First-principles data

compound; space group; system; method; result
NaInSe₂; R3m, No. 160; -; r2SCAN-L; calculated smallest direct gap 1.433 eV
Ba₄Ge₂SeS₇; P1, No. 1; at the lattice parameters of Ba₄Si₂SeS₇; GGA-PBEsol; calculated smallest direct gap 1.933 eV
AgHg₂GaS₄; I-42m, No. 121; +2% (001) biaxial strain, out-of-plane dimension fixed; HSE; "calculated smallest direct gap 1.095 eV; energy relative to the unstrained cell 7.444 meV/atom; mean in-plane stress, positive in tension 2.390 GPa"
Mg₃CdO₄; Cmmm, No. 65; -; HSE; calculated smallest direct gap 4.237 eV